hydroxylated (-111) surface of monoclinic ZrO2 with 4.5 bridging OH groups per nm², surface Zr atom (bonded to 6 O; 1.4 Å below the adsorbate-free surface's top heavy atom) beside the adsorbed product of the step OH* + MeSO3H → O3SMe* + H2O, θ = 0.75 nm⁻²; PBEsol ΔSCF on r²SCAN+rVV10 geometries (remark: its lab check passed, but had no case like this; the product may have lower forms; less sure for a transition metal in a compound); XPS chemical shift of Zr 3d5/2 from the substrate component 0.37 eV